Calculated properties

1. ZnTiO3 (space group C2/m): GGA-PBE theoretical smallest direct gap 3.545 eV [observed: ZnTiO3 (R-3): band gap = 3.06 eV]
2. CdHg2S3 (space group P3m1): HSE theoretical smallest direct gap 0.901 eV
3. vacancy-ordered double perovskite Cs2TeCl6 (space group Fm-3m), at 2 GPa: r²SCANh theoretical smallest direct gap 3.486 eV
4. ScPb2TaO6 (space group Amm2), -1% [001] uniaxial strain: PBEsol0 theoretical smallest direct gap 4.452 eV
5. Al3GaSb4 (space group P-43m), +2% biaxial strain in the (001) plane, other dimensions held: HSE06@PBE theoretical smallest direct gap 1.105 eV
6. Na2Au2TeSe (space group P4mm), at 1 GPa: PBEsol0 (remark: doubtful: the k-mesh, or the interpolation on it, may be too coarse) theoretical smallest direct gap 0.686 eV
7. ordered AlSb0.25P0.75 (space group P-43m), +2% [001] uniaxial strain, lateral dimensions fixed: GGA-PBEsol theoretical smallest direct gap 0.470 eV
8. SrSnO2 (space group P21/m): HSE06@PBE theoretical smallest direct gap 2.707 eV
9. WMoS3Se (space group P3m1), -1.2% (0001) biaxial strain: LAK theoretical smallest direct gap 1.905 eV
10. Mg3CdZn2Se6 (space group P3m1): HSE06@PBE theoretical smallest direct gap 2.197 eV
11. Ce3HfO8 (space group P4/mmm): r²SCAN0 theoretical smallest direct gap 4.472 eV
12. ordered In0.5Ga0.5S (space group P-6m2), lattice parameters set to InGaSe2 values: RPBE theoretical smallest direct gap 0.688 eV